According to HSE06, a freestanding sheet of silicon monophosphide has a conduction band minimum below the vacuum level of 4.30 eV. At the PBEsol level, ordered Cd0.2Hg0.8Se0.8Te0.2 [I-4m2] (remark: without LO-TO splitting) shows a top zone-centre optical mode of 177 cm-1. At the HSE06 level, the (001) face of BiRuO4 [P21/c] (11.0 Å film) shows an electron work function of 5.29 eV. According to HSE06, AgPS [Pnma] has an average volume per atom of 21.0 Å³ per atom. According to r²SCAN, the (110) face of AlNbC [P4/nmm] (11.1 Å film) has an electron work function of 3.75 eV. According to PBEsol, a neutral N interstitial in BaLa8Ir4 [P-1] (26-atom cell, from the pure elements) has a formation energy E_f of -1.61 eV. At the r²SCAN level, the point defect Cd_Pd in PdRh7 [Fm-3m] (1 in 4) shows a ΔE_sub of 0.12 eV. According to r²SCAN, the (010) face of Bi5InMg6 [P-1] (19.6 Å film) has a surface energy σ of 0.40 J/m^2. At the GW (G0W0 from r2SCAN) level, Re3Cl8F [Cm] (far pair) shows a calculated largest spacing between adjacent energy levels near the Fermi level of 2.354 eV and a calculated gap between the highest occupied and lowest unoccupied levels of 2.354 eV. According to PBEsol, MnTlLi2Br6 [P-1] has a ΘD (elastic) of 143.8 K. At the optB86b-vdW level, a freestanding sheet of ZrSeTe [P63mc] (5 layers) shows a calculated band-gap energy of 0.00 eV. At the PBEsol level, the point defect As_N in molybdenum mononitride [P3m1] (1 in 18) shows a D(E) averaged from about 0.4 eV below to about 0.4 eV above EF of 0.522 states/eV per atom. According to PBEsol, the (001) surface of YInO3 [Pnma] (8.2 Å film) has a valence band maximum below the vacuum level of 5.96 eV. At the PBEsol level, Ag3K2RbC6 [C2/m] shows a longitudinal acoustic velocity (polycrystalline average) of 4.075 km/s, an isotropic aggregate VS of 2.213 km/s and a ΘD (elastic) of 254.4 K. At the MACE-MPA-0 (machine-learned potential) level, PdTa8 [I4/mmm] shows a ΔEf of -0.08 eV per atom. At the HISS+SOC level, the (001) face of CuPt2 [Pnma] (8.1 Å film) shows an electron work function of 5.26 eV.